Computed values

monoclinic Ir₄BSi (space group C2/m) by PBEsol (remark: without LO-TO splitting) → highest phonon wavenumber at q = 0 (without LO–TO splitting) 736 cm⁻¹
trigonal Rb₂Sn₂AsBi (space group P3m1) by SevenNet-l3i5 (machine-learned potential) (remark: without LO-TO splitting) → highest phonon wavenumber at q = 0 (without LO–TO splitting) 153 cm⁻¹
tetragonal Zr₂FeIr (space group P4/mmm) by MACE-MPA-0 (machine-learned potential) (remark: without LO-TO splitting) → highest phonon wavenumber at q = 0 (without LO–TO splitting) 190 cm⁻¹
hexagonal ordered Hf₀.₅Zr₀.₅ (space group P6̄m2), +3% biaxial strain in the (0001) plane by r²SCAN (remark: without LO-TO splitting) → highest phonon wavenumber at q = 0 (without LO–TO splitting) 134 cm⁻¹
trigonal ordered Hg₀.₂₅Cd₀.₇₅Se₀.₅Te₀.₅ (space group P3m1) by PBEsol (remark: without LO-TO splitting) → highest phonon wavenumber at q = 0 (without LO–TO splitting) 187 cm⁻¹
Rh2Al2Sn (space group P-3m1) by PBEsol (remark: without LO-TO splitting) → highest phonon wavenumber at q = 0 (without LO–TO splitting) 336 cm⁻¹
cubic MoCu₃Se₄ (space group P4̄3m) by LDA (remark: without LO-TO splitting) → highest phonon wavenumber at q = 0 (without LO–TO splitting) 293 cm⁻¹
PdRuSi2 (space group P4mm) by MACE-MPA-0 (machine-learned potential) (remark: without LO-TO splitting) → highest phonon wavenumber at q = 0 (without LO–TO splitting) 362 cm⁻¹